DFT-PBEsol run on cubic intermetallic ZrNbCo4 (F-43m, #216) (remark: doubtful) finished: maximum local spin moment = 0.106 Bohr magnetons
BLYP run on monoclinic cesium rhodium oxide Cs4RhO4 (C2/m, #12) finished: maximum local spin moment = 1.532 Bohr magnetons
N12 run on TmVO4 (I41/a) finished: maximum local spin moment = 1.740 Bohr magnetons
DFT (r2SCAN) run on (11-20)-oriented hexagonal chromium dinitride surface (P-6m2, #187), slab thickness = 5.4 Å (remark: doubtful) finished: maximum local spin moment = 2.534 Bohr magnetons
hybrid DFT (HSE06) run on Co2ZnSi, (110) film, about 11 Å thick (on the ordered crystal's own axes), with Ni for the outermost Co (remark: doubtful) finished: maximum local spin moment = 1.310 Bohr magnetons
DFT (r2SCAN) run on Mn3ZnF8 (C222) (remark: not the ground state) finished: maximum local spin moment = 4.455 Bohr magnetons
HISS run on (100)-oriented orthorhombic bismuth manganese trioxide surface, slab thickness = 5.6 Å finished: maximum local spin moment = 3.430 Bohr magnetons
hybrid DFT (HSE06) run on (010)-oriented monoclinic copper metagermanate surface (P21/c, #14), slab thickness = 13.5 Å (remark: doubtful: two programs disagree under PBEsol) finished: maximum local spin moment = 0.764 Bohr magnetons
DFT (LDA) run on Sc2GaAl2N5 (R3m), neutral Sc vacancy (site 2 of 2), 40-atom cell finished: maximum local spin moment = 0.159 Bohr magnetons
HISS run on (110)-oriented monoclinic molybdenum gallium oxide MoGaO3 surface (C2/c, #15), slab thickness = 13.4 Å (remark: not the ground state) finished: maximum local spin moment = 2.022 Bohr magnetons
DFT (r2SCAN) run on (100)-oriented tetragonal intermetallic MoCo2Pt surface (I-4m2, #119), slab thickness = 3.7 Å finished: maximum local spin moment = 1.957 Bohr magnetons
hybrid DFT (HSE06) run on tetragonal potassium manganese trichloride (P4/mbm, #127) (remark: not the ground state) finished: maximum local spin moment = 4.601 Bohr magnetons; vs experiment: KMnCl3 (α, Pnma): ordered moment = 4.6 μB (for Mn)
vdW-DF-C09 run on orthorhombic W3ReS4Se4 (Pmm2, #25) (remark: doubtful: the smearing may have much effect on the result) finished: maximum local spin moment = 0.000 Bohr magnetons
hybrid DFT (HSE06) run on FeF2, (001) film, about 10 Å thick, with Cl for the outermost F finished: maximum local spin moment = 3.639 Bohr magnetons
rMS-RPBEl run on monoclinic VB2F8 (C2/m, #12) finished: maximum local spin moment = 2.738 Bohr magnetons
r²SCAN+D4 run on copper trifluoride, 2D form finished: maximum local spin moment = 1.205 Bohr magnetons
hybrid DFT (HSE06) run on (010)-oriented monoclinic thallium nickel oxide TlNi3O6 surface (C2/m, #12), slab thickness = 16.9 Å finished: maximum local spin moment = 0.871 Bohr magnetons
BEEF-vdW run on tetragonal magnesium mercury manganese telluride MgHg2MnTe4 (P-4m2, #115) finished: maximum local spin moment = 4.292 Bohr magnetons
mTASK run on orthorhombic silver cobalt fluoride AgCoF4 (Cmmm, #65) (remark: not the ground state) finished: maximum local spin moment = 3.277 Bohr magnetons
r²SCAN+rVV10 run on zircon-type scandium orthovanadate, substitutional Re impurity at the Sc site, 1 out of 6 (remark: doubtful: differences from other cells or methods may come from unequal k-meshes, smearings or other settings) finished: maximum local spin moment = 1.329 Bohr magnetons
rMS-RPBEl run on (100)-oriented tetragonal lead ferrotantalate surface (I4/m, #87), slab thickness = 11.2 Å (remark: not the ground state) finished: maximum local spin moment = 4.023 Bohr magnetons
DFT (r2SCAN) run on orthorhombic cesium silver vanadium sulfide Cs2AgVS4 (Fddd, #70), substitutional Sn impurity at the vanadium site, 1 out of 4 finished: maximum local spin moment = 0.084 Bohr magnetons
PBEsol+SOC run on rhombohedral cesium erbium sulfide CsErS2 (R-3m, #166) finished: maximum local spin moment = 2.603 Bohr magnetons, magnitude of the largest atomic orbital magnetic moment = 3.982 Bohr magnetons
LDA+U run on (11-20)-oriented trigonal tantalum vanadium oxide Ta2VO6 surface (P-31m, #162), slab thickness = 5.2 Å finished: maximum local spin moment = 2.301 Bohr magnetons